{"compound": "GaInAs2", "space_group": "I-42d", "system": "temperature: 300", "method": "r²SCAN+rVV10", "lattice thermal conductivity along the c axis at 300 K (BTE, r2SCAN) [W/m-K]": 15.42, "measured": "In0.5Ga0.5As (alloy, F-43m): thermal conductivity = 0.05 W/(cm K) (polycrystal, lattice part, minimum of the alloy series)"}
{"compound": "silver metaantimonate", "space_group": "Pnn2", "system": "temperature: 300", "method": "r2SCAN meta-GGA", "lattice thermal conductivity along the c axis at 300 K (BTE, r2SCAN) [W/m-K]": 0.74}
{"compound": "TaNaTe2", "space_group": "P63/mmc", "system": "temperature: 300", "method": "r²SCAN+rVV10", "lattice thermal conductivity along the c axis at 300 K (BTE, r2SCAN) [W/m-K]": 2.14}
{"compound": "Y4N2Te3", "space_group": "Pnnm", "system": "temperature: 300", "method": "r2SCAN meta-GGA", "lattice thermal conductivity along the c axis at 300 K (BTE, r2SCAN) [W/m-K]": 3.78}